Calculated properties

crystal; symmetry; functional; remark; energy of mixing from Zr2Ga and Hf2Ga in the I4/mcm structure [meV/atom]
Hf3ZrGa2 intermetallic; Fmm2; LDA; doubtful: it includes the strain energy of another functional's geometry; 3.325